{"formula": "hydroxylated monoclinic HfO2(-111), with 2.3 terminal OH and 2.3 bridging OH per nm²", "case": "one impact of a neutral 25 eV Ar atom, incident along the normal, on a line that passes 0.89 Å from O 1.8 Å below the top and 1.97 Å from O 1.3 Å below the top, slab at 0 K", "xc": "r2SCAN molecular dynamics", "remark": "not checked against measurements; one trajectory, not a mean", "Ar reflection angle (from the surface normal) [degrees]": 13, "scattering angle θ of reflected argon (from the direction of incidence) [degrees]": 167}